{"formula": "AcH₃", "sg": "Fm3̄m, No. 225", "case": "(331) slab", "xc": "r²SCAN+rVV10", "remark": "perhaps lowered by a distortion", "surface energy σ [J m⁻²]": 0.92}